Task: estimate the r²SCAN with HSE06 band edges result for interstitial H in MgGeO3 in Pbca (in the growth that favours it most).
Answer: formation energy with Fermi level in mid gap 0.18 eV